Task: estimate the ωB97X-D3(BJ) result for gaseous SnMe3(iPr) (name: isopropyltrimethyltin).
Answer: shortest Sn-C distance (center to ligand) 2.137 Å, longest Sn-C distance (center to ligand) 2.147 Å, smallest C-Sn-C angle 108 degrees and largest C-Sn-C angle 110 degrees

Task: estimate the ωB97X-D3(BJ) result for gaseous SnMe3(CF3)⁻ (doublet, anion of: trimethyl(trifluoromethyl)tin) (remark: the ion is at best metastable).
Answer: shortest Sn-C distance (center to ligand) 2.182 Å, longest Sn-C distance (center to ligand) 2.423 Å, smallest C-Sn-C angle 91 degrees and largest C-Sn-C angle 168 degrees

Q: What does PBE0-D3(BJ) give for gaseous SnMe3(NHtBu)?
A: The shortest Sn-C distance (centre to ligand) is 2.142 Å, the longest Sn-C distance (centre to ligand) is 2.153 Å, the Sn-N distance (centre to ligand) is 2.043 Å, the intrinsic atomic orbital charge on the central Sn is 1.26 e and the Bader charge on the central Sn is 1.75 e.

Q: What does ωB97X-D3(BJ) give for gaseous SnMe3(dmp)⁺ (doublet, rearranged, cation of: (3-dimethylaminopropyl)trimethyltin)?
A: The shortest Sn-C distance is 2.121 Å and the Sn-N distance is 2.236 Å.

Q: What does ωB97X-D3(BJ) give for gaseous SnMe2(iPr) (name: isopropyldimethyltin)?
A: The shortest Sn-C distance (center to ligand) is 2.156 Å, the longest Sn-C distance (center to ligand) is 2.177 Å, the smallest C-Sn-C angle is 106 degrees and the largest C-Sn-C angle is 108 degrees.

Q: What does ωB97X-D3(BJ) give for gaseous SnMe3(OCH2CF3)⁻ (doublet, anion of: trimethyl(2,2,2-trifluoroethoxo)tin) (remark: the ion is at best metastable)?
A: The shortest Sn-C distance (center to ligand) is 2.167 Å, the longest Sn-C distance (center to ligand) is 2.265 Å, the Sn-O distance is 2.212 Å, the smallest C-Sn-C angle is 97 degrees, the largest C-Sn-C angle is 104 degrees and the smallest C-Sn-O angle is 89 degrees.

Task: estimate the ωB97X-D3(BJ) result for gaseous SnMe2(vinyl)⁻ (singlet, anion of: dimethyl(vinyl)tin).
Answer: shortest Sn-C distance (center to ligand) 2.217 Å, longest Sn-C distance (center to ligand) 2.228 Å and C-Sn-C angle 93 degrees

Q: What does ωB97X-D3(BJ) give for gaseous SnEt3Cl⁻ (doublet, anion of: chlorotriethyltin)?
A: The shortest Sn-C distance (center to ligand) is 2.177 Å, the longest Sn-C distance (center to ligand) is 2.260 Å, the Sn-Cl distance is 2.715 Å, the smallest C-Sn-C angle is 99 degrees, the largest C-Sn-C angle is 104 degrees and the smallest C-Sn-Cl angle is 90 degrees.

Q: What does ωB97X-D3(BJ) give for gaseous SnMe3F⁺ (doublet, cation of: fluorotrimethyltin)?
A: The shortest Sn-C distance (center to ligand) is 2.092 Å, the longest Sn-C distance (center to ligand) is 2.481 Å, the Sn-F distance is 1.898 Å, the smallest C-Sn-C angle is 99 degrees, the largest C-Sn-C angle is 138 degrees and the smallest C-Sn-F angle is 90 degrees.

Task: estimate the PBE0-D3(BJ) result for gaseous SnMe3(nBu).
Answer: shortest Sn-C distance (centre to ligand) 2.151 Å, longest Sn-C distance (centre to ligand) 2.164 Å, intrinsic atomic orbital charge on the central Sn 1.16 e and Bader charge on the central Sn 1.59 e

Q: What does ωB97X-D3(BJ) give for gaseous SnMe3(NEt2)⁻ (doublet, anion of: (diethylamido)trimethyltin) (remark: the ion is at best metastable)?
A: The shortest Sn-C distance (center to ligand) is 2.186 Å, the longest Sn-C distance (center to ligand) is 2.285 Å, the Sn-N distance is 2.266 Å, the smallest C-Sn-C angle is 94 degrees, the largest C-Sn-C angle is 99 degrees and the smallest C-Sn-N angle is 92 degrees.

Task: estimate the PBE0-D3(BJ) result for gaseous SnMe3(acac) (acac: acetylacetonato).
Answer: shortest Sn-C distance (centre to ligand) 2.137 Å, longest Sn-C distance (centre to ligand) 2.159 Å, shortest Sn-O distance (centre to ligand) 2.101 Å, longest Sn-O distance (centre to ligand) 2.387 Å, intrinsic atomic orbital charge on the central Sn 1.41 e and Bader charge on the central Sn 1.89 e

Q: What does PBE0-D3(BJ) give for gaseous Sn(allyl)Cl3?
A: The shortest Sn-C distance (centre to ligand) is 2.147 Å, the longest Sn-C distance (centre to ligand) is 3.881 Å, the Sn-Cl distance (centre to ligand) is 2.314 Å, the intrinsic atomic orbital charge on the central Sn is 1.27 e and the Bader charge on the central Sn is 1.90 e.

Q: What does ωB97X-D3(BJ) give for gaseous SnMe2(OH)2⁻ (doublet, anion of: dihydroxodimethyltin)?
A: The shortest Sn-C distance (center to ligand) is 2.159 Å, the longest Sn-C distance (center to ligand) is 2.172 Å, the Sn-O distance (center to ligand) is 2.122 Å, the C-Sn-C angle is 103 degrees, the smallest C-Sn-O angle is 94 degrees and the largest C-Sn-O angle is 98 degrees.